Simulation summary

- hydroxylated (0001) slab of wurtzite ZnO (bridging OH: 5.6 nm⁻²), surface O atom (bonded to H and 2 Zn; accepting an H bond from O; 0.1 Å above the adsorbate-free surface's top heavy atom) beside the adsorbed product of the step O-H* + Hf(NMe2)4 → O-Hf(NMe2)3* + HNMe2, adsorbed at a surface density of 0.92 × 10¹⁴ per cm²: r2SCAN+rVV10 (remark: the slab has an unscreened polarization field; the product may have lower forms) bond distance R(O–H) 0.96 Å, shortest O–Zn bond length 2.08 Å, O-Zn bond length (max) 2.11 Å, length of the hydrogen bond accepted from oxygen, measured between H and the acceptor 1.73 Å
- bare (001) surface of C54-TiSi2, O atom (bonded to H and C, and to Ti of the surface) of intact adsorbed EtCOOH, adsorbed at a surface density of 0.64 × 10¹⁴ per cm²: r2SCAN+rVV10 (remark: the thin slab distorts; the surface is metastable, as it has a lower form; a bond of the surface opens) bond distance R(O–H) 0.97 Å, bond distance R(O–C) 1.48 Å, bond length between adsorbate O and surface Ti 2.14 Å, height along the surface normal, measured from the adsorbate-free slab's topmost heavy atom 1.9 Å
- bare a-InGaZnO4 surface, surface O atom (bonded to H, Zn, In and Ga; donating an H bond to O; 1.9 Å below the adsorbate-free surface's top heavy atom) beside reacted H2O (split into OH (on Ga and In) and H (on O)), adsorbed at a surface density of 0.86 × 10¹⁴ per cm²: r2SCAN+rVV10 (remark: one small patch, and a learned potential made the glass; other products may be lower) bond distance R(O–H) 0.98 Å, bond distance R(O–Zn) 2.04 Å, bond distance R(O–In) 2.24 Å, bond distance R(O–Ga) 2.26 Å, donated H-bond length (H···O) 2.12 Å
- hydroxylated monoclinic ZrO2(-111), with 4.5 bridging OH per nm², surface O atom (bonded to H and Zr, and to C of the adsorbate; 0.7 Å above the adsorbate-free surface's top heavy atom) beside intact adsorbed acetylacetone (enol), coverage 0.75 per nm²: r2SCAN+rVV10 (remark: at best metastable, as a reacted form is lower; a bond of the surface opens) bond distance R(O–H) 0.97 Å, bond distance R(O–Zr) 2.42 Å, O–C bond length to the adsorbate 1.50 Å
- Si(100)-(2×1) with one OH and one H coadsorbed on each dimer in a non-alternating arrangement along the row, surface O atom (bonded to H and Si, and to Ta of the adsorbate; 0.1 Å above the adsorbate-free surface's top heavy atom) beside intact adsorbed Ta(NMe2)5, adsorbed at a surface density of 0.85 × 10¹⁴ per cm²: r2SCAN+rVV10 bond distance R(O–H) 0.97 Å, bond distance R(O–Si) 1.69 Å, O–Ta bond length to the adsorbate 2.55 Å
- hydroxylated monoclinic HfO2(-111), with 2.3 terminal OH and 2.3 bridging OH per nm², O atom (bonded to H and C, and to Hf of the surface; donating an H bond to O) of intact adsorbed BuOH, coverage 0.76 per nm²: r2SCAN+rVV10 bond distance R(O–H) 1.00 Å, bond distance R(O–C) 1.43 Å, bond length between adsorbate O and surface Hf 2.26 Å, donated H-bond length (H···O) 1.65 Å, height along the surface normal, measured from the adsorbate-free slab's topmost heavy atom 0.4 Å
- bare Cu(111), O atom (in OH; bonded to H, and to 2 Cu of the surface) of reacted H2O2 (split into 2 × OH (on Cu)), coverage 1.14 per nm²: r2SCAN+rVV10 (remark: other products may be lower) bond distance R(O–H) 0.96 Å, minimum adsorbate–substrate bond length d(O–Cu) 1.97 Å, maximum bond length r_max(O–Cu_surf) 1.98 Å, height along the surface normal, measured from the adsorbate-free slab's topmost heavy atom 1.5 Å
- O(2×1)/Mo(110) with threefold-hollow adsorption at θ_O = 0.5, O atom (bonded to H, and to 3 Mo of the surface) of intact adsorbed OH, adsorbed at a surface density of 0.89 × 10¹⁴ per cm²: r2SCAN+rVV10 bond distance R(O–H) 0.97 Å, minimum adsorbate–substrate bond length d(O–Mo) 2.10 Å, maximum bond length r_max(O–Mo_surf) 2.24 Å, height along the surface normal, measured from the adsorbate-free slab's topmost heavy atom 0.3 Å
- α-cristobalite SiO2(101) with 4.9 Q³ silanols/nm², surface O atom (bonded to H and Si, and to Ru of the adsorbate; level with the adsorbate-free surface's top heavy atom) beside the adsorbed product of the step O-H* + RuCp2 → O-Ru(C5H5)* + CpH, adsorbed at a surface density of 0.61 × 10¹⁴ per cm²: r2SCAN+rVV10 (remark: the product may have lower forms) bond distance R(O–H) 0.96 Å, bond distance R(O–Si) 1.66 Å, O–Ru bond length to the adsorbate 2.30 Å
- clean AlN(10-10), O atom (bonded to H and O, and to Al of the surface) of intact adsorbed H2O2, adsorbed at a surface density of 1.08 × 10¹⁴ per cm²: r2SCAN+rVV10 (remark: at best metastable, as a reacted form is lower) bond distance R(O–H) 0.97 Å, bonded O–O distance 1.47 Å, bond length between adsorbate O and surface Al 1.91 Å, height along the surface normal, measured from the adsorbate-free slab's topmost heavy atom 1.8 Å
- O-precovered Ru(0001) (0.25 ML, hcp sites, 2×2), O atom (bonded to H and S; donating an H bond to O) of intact adsorbed MeSO3H, adsorbed at a surface density of 0.99 × 10¹⁴ per cm²: r2SCAN+rVV10 (remark: at best metastable, as a reacted form is lower) bond distance R(O–H) 1.02 Å, bond distance R(O–S) 1.55 Å, donated H-bond length (H···O) 1.52 Å, height along the surface normal, measured from the adsorbate-free slab's topmost heavy atom 2.3 Å
- CoSi2(111) (bare, Si-Co-Si termination), O atom (bonded to H and C, and to Si of the surface) of intact adsorbed iPrOH, adsorbed at a surface density of 0.91 × 10¹⁴ per cm²: r2SCAN+rVV10 bond distance R(O–H) 0.97 Å, bond distance R(O–C) 1.50 Å, bond length between adsorbate O and surface Si 1.86 Å, height along the surface normal, measured from the adsorbate-free slab's topmost heavy atom 1.7 Å
- gaseous 2,2,6,6-tetramethyl-3,5-heptanedione (enol) (Hthd), O atom (bonded to H and C; donating an H bond to O), one molecule in free space: r2SCAN+rVV10 bond distance R(O–H) 1.03 Å, bond distance R(O–C) 1.32 Å, donated H-bond length (H···O) 1.49 Å
- gaseous hydroxytrimethylsilane (SiMe3(OH)), O atom (bonded to H and Si), one molecule in free space: r2SCAN+rVV10 bond distance R(O–H) 0.96 Å, bond distance R(O–Si) 1.66 Å
- am-Al2O3 with a surface OH concentration of 7.2 per nm², surface O atom (bonded to H, and to C of the adsorbate; donating an H bond to O; 1.1 Å below the adsorbate-free surface's top heavy atom) beside reacted HCHO (turned into CH3O2 (with OH from the slab, on Al)), adsorbed at a surface density of 0.90 × 10¹⁴ per cm²: r2SCAN+rVV10 (remark: one small patch, and a learned potential made the glass; the surface is metastable, as it has a lower form; other products may be lower) bond distance R(O–H) 0.97 Å, O–C bond length to the adsorbate 1.45 Å, donated H-bond length (H···O) 2.04 Å
- gaseous methanesulfonic acid (MeSO3H), O atom (bonded to H and S), one molecule in free space: r2SCAN+rVV10 bond distance R(O–H) 0.97 Å, bond distance R(O–S) 1.61 Å
- (2×2) phase of fcc-site O on Ir(111) at 1/4 ML coverage, surface O atom (bonded to H, and to Si of the adsorbate; 1.7 Å above the adsorbate-free surface's top heavy atom) beside reacted SiH3(NiPr2) (split into C6H14NSi (on Ir and O), 2 × H (on Ir) and OH (with O from the slab, with no bond to the surface)), adsorbed at a surface density of 0.98 × 10¹⁴ per cm²: r2SCAN+rVV10 (remark: other products may be lower) bond distance R(O–H) 0.97 Å, O–Si bond length to the adsorbate 1.64 Å
- bare NiAl(110), O atom (bonded to H, and to 2 Al and Ni of the surface) of intact adsorbed OH, coverage 1.08 per nm²: r2SCAN+rVV10 bond distance R(O–H) 0.97 Å, bond length between adsorbate O and surface Al 1.94 Å, bond length between adsorbate O and surface Ni 2.19 Å, height along the surface normal, measured from the adsorbate-free slab's topmost heavy atom 1.2 Å
- bare hexagonal La2O3(0001), surface O atom (bonded to H and 3 La; donating an H bond to O; 0.4 Å above the adsorbate-free surface's top heavy atom) beside reacted MeOH (split into CH3O (on La) and H (on La and O)), coverage 0.83 per nm²: r2SCAN+rVV10 (remark: other products may be lower) bond distance R(O–H) 0.98 Å, shortest O–La bond length 2.36 Å, O-La bond length (max) 2.63 Å, donated H-bond length (H···O) 1.76 Å
- pristine β-Ga2O3(010), surface O atom (bonded to H and 2 Ga; donating an H bond to O; 0.2 Å below the adsorbate-free surface's top heavy atom) beside reacted hexafluoroacetylacetone (enol) (split into C5HF6O2 (on Ga and O) and H (on O)), adsorbed at a surface density of 0.73 × 10¹⁴ per cm²: r2SCAN+rVV10 (remark: the surface is metastable, as it has a lower form; other products may be lower) bond distance R(O–H) 0.98 Å, shortest O–Ga bond length 1.87 Å, O-Ga bond length (max) 1.95 Å, donated H-bond length (H···O) 1.69 Å
- H-terminated Si0.5Ge0.5(100)-(2×1) (one H per dimer atom), O atom (in C5H9O2; bonded to H and C; donating an H bond to O) of reacted acetylacetone (enol) (turned into C5H9O2 (with H from the slab, on Si)), adsorbed at a surface density of 0.82 × 10¹⁴ per cm²: r2SCAN+rVV10 (remark: one random arrangement of the alloy; other products may be lower) bond distance R(O–H) 0.97 Å, bond distance R(O–C) 1.36 Å, donated H-bond length (H···O) 1.83 Å, height along the surface normal, measured from the adsorbate-free slab's topmost heavy atom 3.4 Å
- gaseous trifluoroacetic acid (CF3COOH), O atom (bonded to H and C), one molecule in free space: r2SCAN+rVV10 bond distance R(O–H) 0.97 Å, bond distance R(O–C) 1.34 Å
- hydroxylated rutile SnO2(110), with 4.7 terminal OH and 4.7 bridging OH per nm², surface O atom (bonded to H and Sn; accepting an H bond from O; level with the surface's top heavy atom; one of 6 alike): r2SCAN+rVV10 bond distance R(O–H) 0.97 Å, bond distance R(O–Sn) 2.02 Å, length of the hydrogen bond accepted from oxygen, measured between H and the acceptor 1.73 Å
- hydroxylated bixbyite In2O3(111) substrate with 3.4 × 10¹⁴ bridging OH groups/cm², surface O atom (bonded to H and 3 In; 0.3 Å below the surface's top heavy atom; one of 3 alike): r2SCAN+rVV10 bond distance R(O–H) 0.96 Å, shortest O–In bond length 2.28 Å, O-In bond length (max) 2.43 Å